DFT results

compound & case & method & remark & result \\
\hline
tetragonal (P42/nmc) ZrO2 with Y on 12.5% of the cation sites and compensating vacancies on 3.12% of the O sites & clamped to the polar phase's (111) plane at +2% biaxial strain, in its own lowest orientation, one quasi-random Zr28Y4O62 cell & r2SCAN+rVV10 & the tetragonal cell is distorted, and is tetragonal only on average & average effective coordination number of Y 7.6; mean bond distance of Y to its bonded neighbours 2.348 Å; average effective coordination number of Zr 6.5; mean bond distance of Zr to its bonded neighbours 2.155 Å; average effective coordination number of O 3.4; mean bond distance of O to its bonded neighbours 2.174 Å \\
yttrium–silicon co-doped tetragonal ZrO$_{2}$ (P42/nmc), on 6.25% and 3.12% of cation sites respectively, with 1.56% of O sites vacant as compensation & fully relaxed, single Zr$_{29}$Y$_{2}$SiO$_{63}$ SQS & r2SCAN+rVV10 & - & average effective coordination number of Y 7.6; mean bond distance of Y to its bonded neighbours 2.311 Å; average effective coordination number of Zr 6.6; mean bond distance of Zr to its bonded neighbours 2.150 Å; average effective coordination number of Si 4.0; mean bond distance of Si to its bonded neighbours 1.644 Å \\
tetragonal HfO$_{2}$ in P42/nmc with Y at 6.25% of the cation sites, compensating O vacancies at 1.56% and non-compensating O vacancies at 3.12% of the O sites & fully relaxed, single Hf$_{30}$Y$_{2}$O$_{61}$ SQS & r2SCAN+rVV10 & - & average effective coordination number of Y 7.7; mean bond distance of Y to its bonded neighbours 2.316 Å; average effective coordination number of Hf 6.5; mean bond distance of Hf to its bonded neighbours 2.138 Å; average effective coordination number of O 3.4; mean bond distance of O to its bonded neighbours 2.146 Å \\
yttrium and niobium co-doped tetragonal-phase ZrO$_{2}$ (P42/nmc), at 6.25% and 6.25% of cation sites, respectively & epitaxially strained to the (001) plane of the polar phase at 0% biaxial strain, in its own lowest-energy orientation, single Zr$_{28}$Y$_{2}$Nb$_{2}$O$_{64}$ SQS & r2SCAN+rVV10 & - & average effective coordination number of Y 7.6; mean bond distance of Y to its bonded neighbours 2.307 Å; average effective coordination number of Zr 6.4; mean bond distance of Zr to its bonded neighbours 2.146 Å; average effective coordination number of Nb 4.4; mean bond distance of Nb to its bonded neighbours 1.926 Å \\
non-polar orthorhombic HfO$_{2}$ (space group Pbcn) co-doped with 3.12 cat.% Y and 3.12 cat.% Nb & fully relaxed, single Hf$_{30}$YNbO$_{64}$ SQS & r2SCAN+rVV10 & - & average effective coordination number of Y 5.8; mean bond distance of Y to its bonded neighbours 2.223 Å; average effective coordination number of Hf 5.8; mean bond distance of Hf to its bonded neighbours 2.080 Å; average effective coordination number of Nb 5.6; mean bond distance of Nb to its bonded neighbours 1.986 Å \\
monoclinic (P21/c) HfO2 with Y on 6.25% of the cation sites and compensating vacancies on 1.56% of the O sites & clamped to the polar phase's (111) plane at +1% biaxial strain, in its own lowest orientation, one quasi-random Hf30Y2O63 cell & r2SCAN+rVV10 & - & average effective coordination number of Y 6.2; mean bond distance of Y to its bonded neighbours 2.233 Å; average effective coordination number of Hf 6.6; mean bond distance of Hf to its bonded neighbours 2.117 Å; average effective coordination number of O 3.4; mean bond distance of O to its bonded neighbours 2.119 Å \\
Y,Ge-codoped m-Hf$_{0.5}$Zr$_{0.5}$O$_{2}$ (P21/c), 6.25% Y and 3.12% Ge per cation site, compensating V_O on 1.56% of O sites & fully relaxed, single Zr$_{15}$Hf$_{14}$Y$_{2}$GeO$_{63}$ SQS & r2SCAN+rVV10 & - & average effective coordination number of Y 6.6; mean bond distance of Y to its bonded neighbours 2.256 Å; average effective coordination number of Hf 6.6; mean bond distance of Hf to its bonded neighbours 2.122 Å; average effective coordination number of Zr 6.6; mean bond distance of Zr to its bonded neighbours 2.138 Å \\
polar orthorhombic ZrO$_{2}$ (space group 29) with cation-site Y at 6.25% and compensating O vacancies on 1.56% of the O sublattice & (111) thin film under +2% biaxial strain, one quasirandom Zr$_{30}$Y$_{2}$O$_{63}$ supercell & r2SCAN+rVV10 & - & average effective coordination number of Y 6.4; mean bond distance of Y to its bonded neighbours 2.278 Å; average effective coordination number of Zr 6.5; mean bond distance of Zr to its bonded neighbours 2.151 Å; average effective coordination number of O 3.3; mean bond distance of O to its bonded neighbours 2.157 Å \\
polar orthorhombic ZrO$_{2}$ (space group 29) with cation-site Y at 18.8% and compensating O vacancies on 4.69% of the O sublattice & fully relaxed, single Zr$_{26}$Y$_{6}$O$_{61}$ SQS & r2SCAN+rVV10 & the polar phase is strongly distorted; a more distorted form of the stress-free polar phase is lower & average effective coordination number of Y 6.4; mean bond distance of Y to its bonded neighbours 2.277 Å; average effective coordination number of Zr 6.5; mean bond distance of Zr to its bonded neighbours 2.143 Å; average effective coordination number of O 3.4; mean bond distance of O to its bonded neighbours 2.161 Å \\
polar orthorhombic Hf$_{0.5}$Zr$_{0.5}$O$_{2}$ (space group 29) with cation-site Y at 6.25% and compensating O vacancies on 1.56% of the O sublattice & (001) thin film under +1% biaxial strain, one quasirandom Hf$_{15}$Zr$_{15}$Y$_{2}$O$_{63}$ supercell & r2SCAN+rVV10 & - & average effective coordination number of Y 6.4; mean bond distance of Y to its bonded neighbours 2.266 Å; average effective coordination number of Hf 6.7; mean bond distance of Hf to its bonded neighbours 2.138 Å; average effective coordination number of Zr 6.6; mean bond distance of Zr to its bonded neighbours 2.148 Å \\
polar orthorhombic (Pca21) Hf0.5Zr0.5O2 with La on 3.12% of the cation sites, Y on 3.12% of the cation sites and compensating vacancies on 1.56% of the O sites & stress-free, one quasi-random Hf15Zr15LaYO63 cell & r2SCAN+rVV10 & - & average effective coordination number of Y 6.8; mean bond distance of Y to its bonded neighbours 2.268 Å; average effective coordination number of O 3.4; mean bond distance of O to its bonded neighbours 2.141 Å \\
yttrium–gallium co-doped tetragonal Hf$_{0.5}$Zr$_{0.5}$O$_{2}$ (P42/nmc), on 6.25% and 6.25% of cation sites respectively, with 3.12% of O sites vacant as compensation & fully relaxed, single Hf$_{14}$Zr$_{14}$Y$_{2}$Ga$_{2}$O$_{62}$ SQS & r2SCAN+rVV10 & - & average effective coordination number of Y 7.8; mean bond distance of Y to its bonded neighbours 2.320 Å; average effective coordination number of Hf 6.6; mean bond distance of Hf to its bonded neighbours 2.130 Å; average effective coordination number of Zr 6.4; mean bond distance of Zr to its bonded neighbours 2.143 Å \\